Calculated properties

W/o-ZrO$_{2}$/W stack in short circuit ((001)-oriented Pca2_1 film, (110)-oriented metal), 8 cation planes thick, bcc W strained to fit the film, abrupt single-domain model, polarization counted from cubic fluorite, with 1 O added for each outermost cation at its top interface, polarized away from the top interface, at the interface that the polarization points toward by r2SCAN+rVV10 (remark: not checked against measurements) → distance from the film's outermost cations to the electrode's first plane 2.57 Å, buckling of the electrode's first plane 0.35 Å, Bader charge of the nearer half of the electrode 0.08 e/nm², mean Bader charge of the film's outermost O -1.26 e, greatest height of the film's O beyond its outermost cations 0.95 Å
HCHO* → HCO* + H* on Ru(0001) with 1.9 chd per nm², 1.59 nm² cell, chd: 1,3-cyclohexadiene by harmonic transition-state theory on r2SCAN+rVV10//rev-vdW-DF2 (remark: the same calculation in rev-vdW-DF2 missed its lab check on clean surfaces' barriers; any barrier to entering the layer is left out) → log10 of the reaction probability per collision from the gas (300 °C, if the layer doesn't block it) 0.0
α-quartz SiO$_{2}$(10$\bar{1}$0) with 7.6 × 10¹⁴ vicinal silanols cm⁻², etch step (*O)Si(OH)3 + H2O(g) + H2O(g) → *OH + H2O(g) + Si(OH)4(g) (H2O breaking the last Si-O back bond, with a second H2O as the proton's relay; once the site has reacted with 2 H2O), lateral cell size: 1.31 nm² by r2SCAN+rVV10 (remark: this method missed its lab check on barriers; a better way to the gas may need less; a higher saddle may lie on the way; other bonds change too) → overall barrier (largest rise from any state to a later one, desorption included) 2.39 eV
Ti diffusing along the Σ11 (113)[1$\bar{1}$0] STGB of fcc Ir by DFT (PBEsol) (remark: the same calculation in r2SCAN missed its lab check) → segregation energy from its most stable site in bulk Ir (negative if bound) 0.00 eV
AlN, complex formed by Hf incorporated on the Al sublattice and Ca incorporated on the Al sublattice (Hf$_\text{Al}$–Ca$_\text{Al}$), charge +1, spin 1/2, about C1 symmetry, nucleus: N with 4 Al at 1.85 to 1.90 Å, 2.78 Å from the atom with the most spin by r2SCAN on HSE06 geometries → quadrupole coupling eQVzz/h of ¹⁴N 0.11 MHz, net spin on the atom (in its Voronoi cell) 0.057 electrons
decomposition of Si$_{3}$H$_{8}$* to SiH$_{3}$SiHSiH$_{3}$* + H* over silicon-terminated Mo$_{3}$Si(110) with preadsorbed oxygen (17.0 atoms/nm²), periodic surface cell of 1.35 square nanometres by harmonic transition-state theory on RPBE//rev-vdW-DF2 (remark: the layer has a lower arrangement that the search missed; the saddle has no imaginary mode on a rigid slab; the surface itself rearranges; counts from the reactant's rearranged layer; the top may be too high, as its layer is in a higher form than the reactant's; the search may have missed a lower arrangement of the layer; may include a further rebuilding of the surface; may be too fast, as any rise to the separated fragments isn't counted) → log10 of the reaction probability per collision from the gas (300 °C, if the layer doesn't block it) -24.5
a-Ga-Zn-O (cation ratio Ga:Zn = 1:5), O atom (bonded to 1 Ga and 3 Zn; 3.77 Å from the defect) at interstitial H (charge -1; as a hydroxyl; nearest metals Zn at 2.4 Å, Zn at 2.5 Å, Zn at 2.5 Å, Zn at 2.8 Å and Zn at 3.1 Å) by HSE06 on r2SCAN geometries (remark: such values missed their lab check; a learned potential made the glass; it may ionize in a larger cell; metals trap two of the electrons, and in HSE06 such forms are almost never as stable as charge +1) → quadrupole coupling C_Q of ¹⁷O -2.75 MHz
atomic H on PtSi(011), Si termination, axis convention b < a < c, precovered by 7.6 F per nm², periodic surface cell of 1.58 square nanometres by rev-vdW-DF2 (remark: the surface itself rearranges; the layer rearranges into a lower form than its reference; an adsorbed state may be short-lived; the layer has a lower arrangement that the search missed; may include a further rebuilding of the surface) → shortest bond from adsorbate H to surface Pt 1.59 Å
Nb-doped Σ3 (112)[1$\bar{1}$0] symmetric tilt grain boundary of fcc Rh, one solute per 0.71 nm² of boundary area by r2SCAN meta-GGA (remark: only its sign was checked against measurements) → Rice-Wang change in the work of separation per solute atom (negative if embrittling) (solute left where the cleavage finds it) 0.06 eV, change in the work of separation per area (solute left where the cleavage finds it) 0.01 J/m²
InGaZnO4 (space group P2/m), Mg on Zn's site next to N on O's site, with its cations ordered, on the O site with 2 Ga + 2 Zn neighbours at a mean 1.99 Å, net spin 1 μB at charge +2 and 0 μB at charge +1, in a metastable form at charge +1 by HISS + one-dimensional multiphonon theory with HSE06 coupling (remark: one charge is never the lowest (negative U); the pair isn't bound at some charges; other routes probably dominate; such values missed their lab check badly, and real capture can be far faster) → direct multiphonon capture cross-section at 300 K (electron capture at charge +2) 4.5e-16 cm²
anatase TiO$_{2}$ (space group I4$_{1}$/amd, tetragonal), complex formed by Y incorporated on the Ti sublattice and Al incorporated on the Ti sublattice (Y$_\text{Ti}$–Al$_\text{Ti}$), net charge -1, electron spin 1/2, roughly Cs local symmetry by PBEsol on HSE06 geometries (remark: this charge is never the stable one) → net spin on all the Al atoms -0.01 electrons, net spin on all the O atoms 1.03 electrons, net spin on all the Ti atoms -0.03 electrons, net spin on all the Y atoms 0.00 electrons
amorphous In-Ga-Zn-O (In:Ga:Zn = 2:1:1), hydroxyl's O at interstitial H (charge +1) by LAK with a full core hole on r2SCAN geometries (remark: such values missed their lab check; a learned potential made the glass; some sites aren't minima in HSE06; some sites include a lasting rearrangement of the glass) → shift of the centroid of the O K-edge absorption (relative to the same atom without the defect, mean over the 4 sites where it's bonded to 1 In, 1 Ga and 1 Zn) 1.08 eV, shift of the centroid of the O K-edge absorption (relative to the same atom without the defect, mean over the 3 sites where it's bonded to 1 In and 2 Zn) 1.07 eV
cubic Y$_{2}$O$_{3}$ (space group Ia$\bar{3}$, cubic), interstitial W diffusion, path: the lowest for long-range travel, charge +2 by r2SCAN meta-GGA (remark: the supercell may bias an open shell's anisotropy; not checked against measurements) → migration barrier at a hydrostatic volume change of -1.5% 2.496 eV, migration barrier at a hydrostatic volume change of +1.5% 2.348 eV, migration barrier at -2% biaxial strain in the (001) plane in the most favourable orientation 2.392 eV, migration barrier at +2% biaxial strain in the (001) plane in the most favourable orientation 2.176 eV, migration barrier at -1% strain under uniaxial stress along [110] in the most favourable orientation 2.373 eV, migration barrier at +1% strain under uniaxial stress along [110] in the most favourable orientation 2.323 eV
a-In-Ga-O (cation ratio In:Ga = 3:1), O atom (neighbours Ga at 1.91 Å (which has 4 O), In at 2.21 Å (6 O), In at 2.21 Å (5 O), In at 2.25 Å (5 O)), pristine, quenched model 8 by r2SCAN ΔSCF (remark: not checked against measurements; a learned potential made the glass) → core-level O 1s binding-energy shift (relative to its element's mean in the defect-free film) 0.59 eV
Sc in place of Ti at the 180° domain wall on (100) in tetragonal BaTiO3, with a and b clamped to SrTiO3, charge -1, defect at (0.5, 0.5, 0.5) of the non-polar parent's cell, one defect per 65 Å² of wall by r2SCAN+rVV10 → shortest bond of Sc (at its best place at the wall) 2.03 Å, Bader charge of Sc (at its best place at the wall) 2.07 e, shortest bond of Sc (in its preferred domain) 2.03 Å, Bader charge of Sc (in its preferred domain) 2.07 e
CoSi (space group P2$_{1}$3, cubic), B20 structure, tension along [100], transverse stresses relaxed by DFT (PBEsol) → true tensile stress (at 30% tensile strain) 24.0 GPa
surface reaction of adsorbed Si$_{2}$H$_{6}$ with adsorbed Br, giving adsorbed SiH$_{3}$SiH$_{2}$ and HBr, on Si-terminated tetragonal MoSi$_{2}$(112) carrying 6.5 pre-adsorbed Br per nm², periodic surface cell of 1.24 square nanometres by harmonic transition-state theory on RPBE//rev-vdW-DF2 (remark: the surface itself rearranges; the layer rearranges into a higher form than its reference, and a lower one may exist; the layer has a lower arrangement that the search missed; the barrier may be too high, as the path starts above the reactants' lowest state) → log10 of the backward rate constant in s⁻¹ (300 °C, per site at unit coverages) -3.6
formation of [Sn(C$_{2}$H$_{3}$N$_{3}$)$_{2}$(H$_{2}$O)$_{3}$]²⁺ from [Sn(C$_{2}$H$_{3}$N$_{3}$)(H$_{2}$O)$_{3}$]²⁺ and C$_{2}$H$_{3}$N$_{3}$ in water, ligand, in any protonation state: 1,2,4-triazole by PBE0-D3(BJ)/SMD//B3LYP-D4 with no outer waters (remark: the same calculation in ωB97M-V/SMD missed its lab check; the method's mean absolute error on like measurements is 10.0 log units) → log10 of the binding constant at 25 °C -0.2
missing Si atom close to the Si$_{4}$O$_{5}$N$_{2}$/Si(001) heterointerface, 2.1 Å on the Si side of interface 1, site bonded to 4 Si atoms by HSE06 hybrid DFT (remark: one site in one model; one charge is only metastable; this method missed its lab check) → vertical level above valence band of Si (charge -2 to -1) 1.05 eV, relaxation energy after the vertical transition (charge -2 to -1) 0.39 eV, mass-weighted displacement ΔQ between the charge states (-1/-2) 2.5 amu^½ Å
an extra Zr atom in amorphous WSi2, relaxed from the largest voids, mean over sites by RPBE on r2SCAN geometries (remark: the same calculation in r2SCAN missed its lab check; a learned potential made the glass; the glass settled further at some sites; single hops understate the barrier to diffusion) → barrier of the easiest single hop 1.52 eV, solution energy at the easiest hop's saddle (against bulk Zr) 0.42 eV
one H$_{2}$S molecule on free-standing graphene with a hexagonal pore made by removing one C6 ring by r2SCAN+rVV10 (remark: r2SCAN+rVV10 missed its lab check on the few such cases measured; one such state, which may not be the lowest) → energy relative to the free gas (dissociated and chemisorbed) -9.22 eV
a-In-Zn-O (cation ratio In:Zn = 2:1), In atom (bonded to 5 O; 3.04 Å from the defect) at interstitial H (charge -1; as a hydroxyl; nearest metals Zn at 2.3 Å, Zn at 2.4 Å, Zn at 2.7 Å, In at 2.7 Å and In at 3.0 Å) by r2SCAN meta-GGA (remark: such values missed their lab check, which had only other elements; a learned potential made the glass; it may ionize in a larger cell; metals trap two of the electrons, and in HSE06 such forms are almost never as stable as charge +1) → quadrupole coupling C_Q of ¹¹⁵In -189 MHz, field-gradient asymmetry η 0.46
SiHCl$_{3}$ on the Si-terminated RhSi(011) surface (MnP type, axes b < a < c) with a precoverage of 20.2 Rh per nm², periodic surface cell of 1.58 square nanometres by rev-vdW-DF2 (remark: an adsorbed state may be short-lived; it may split as it lands) → net Bader charge on the adsorbate 0.04 e, work function change on adsorption -0.69 eV, highest harmonic wavenumber of the adsorbate 2227 cm-1
the aqueous oxidation of the Si-H bond of Si(SiH3)(OH)2-H (a cluster model of silicon) by H2O2 with F⁻, 3 further explicit waters, etchant at 1 mol/L, its parts already together, multistep oxidation by ωB97M-V/C-PCM//B3LYP-D4 (remark: this method missed its lab check; probably too high, as this functional overestimates saddles with a long O-O bond) → Gibbs energy of the second transition state relative to the separated reactants (H-O forms, Si-H breaks, O-O breaks and 2 H transfers, 25 °C) 98.7 kJ/mol
c-BN, complex formed by an interstitial H atom and a B-site vacancy (H$_\text{i}$–V$_\text{B}$), charge -1, spin 1/2, about Cs symmetry, nucleus: N with 3 B at 1.48 to 1.50 Å, 2.77 Å from the atom with the most spin, mean of 2 alike by HSE06 hybrid DFT → net p spin on the atom (in its PAW sphere) 0.056 electrons
Si dangling bond (backed by two O and one Si) with added S near the interface of SiO2 on Si0.75Ge0.25(110) strained to Si, distance from interface 1 into the amorphous SiO$_{2}$: 1.4 Å by HSE06 hybrid DFT (remark: one site in one model; the passivant also bonds to other atoms) → net spin moment (charge state -1) 0.00 μB, length of the S atom's shortest bond, to Si (charge state -1) 2.071 Å, intrinsic atomic orbital (IAO) charge of the S atom (charge state -1) -0.49 e
2nd TS of Sc-N scission in ScN wet etching (etchant HCl, water solvent, cluster model ScF$_{2}$(H$_{2}$O)-NHSc(OH)$_{2}$(H$_{2}$O)), 3 further explicit waters, etchant at 1 mol/L, its parts already together, a path on which the metal first binds the new group; at this point: Sc-N breaks and H transfer by ωB97M-V/SMD//B3LYP-D4 → Sc-N Wiberg bond order (bond to the leaving group) 0.12, intrinsic atomic orbital charge on the central Sc 1.35 e, intrinsic atomic orbital charge on the leaving N -1.01 e
(0001)-oriented hexagonal La$_{2}$O$_{3}$ with a hydroxylated surface (OH coverage: 10.0 nm⁻²), band of the bend of OH bonded to three La (the highest in wavenumber of 4 such; one mode per cell) at the reacting site before the step O-H* + HfCl4 → O-HfCl3* + HCl, slab model with a cell area of 1.2 nm² by rev-vdW-DF2 (remark: not checked against measurements; one of several forms of this termination) → infrared intensity (per cell, field normal to the surface) 1.9 km/mol
reaction SiI$_{3}$N(C(CH$_{3}$)(NCH$_{3}$))(CH$_{3}$)* → SiI$_{2}$N(C(CH$_{3}$)(NCH$_{3}$))(CH$_{3}$)* + I* on Ni/Si-terminated NiSi(010) (axes b < a < c) by RPBE//rev-vdW-DF2 (remark: a lower, chelated state may have been missed; may include a sideways shift of the top layer, which this method favours) → activation barrier from the adsorbed reactant 0.57 eV
hydroxylated wurtzite ZnO(0001) with a bridging OH density of 5.6 × 10¹⁴ cm⁻², C atom (in C2H7OSn; bonded to 3 H and Sn; one of 2 alike) of the adsorbed product of the step O-SnMe3* + H2O → O-SnMe2(OH)* + CH4 (earlier: SnMe4 binds at O-H and loses Me as CH4), θ = 0.92 nm⁻² by r2SCAN+rVV10 (remark: the slab has an unscreened polarization field; the product may have lower forms) → bond length C-H 1.09 Å, bond length C-Sn 2.14 Å, height above the adsorbate-free surface's top heavy atom 2.8 Å
GaAs, complex formed by a Ga-site vacancy and Se incorporated on the As sublattice (V$_\text{Ga}$–Se$_\text{As}$), charge -2, atom: Ga with 3 As at 2.45 to 2.46 Å and 1 Se at 2.48 Å, 2.5 Å from the defect by HSE06 ΔSCF on r2SCAN geometries (remark: such values missed their lab check, which had only other elements; one k-point can split like atoms by about 0.3 eV) → core-level Ga 2p binding-energy shift (relative to the perfect crystal) -0.17 eV
W2N (fcc metal with ordered N in half of its octahedral holes)(001) / hcp Ru(0001) junction, bottom layer named first, 5:15 surface-cell coincidence, residual strain ≤ 1.8%, close-packed rows at 4° to those of the preceding crystal by r2SCAN meta-GGA (remark: an idealized interface) → net Bader charge per area of the lower W2N 1.9 e/nm², net Bader charge per area of the upper Ru -1.9 e/nm²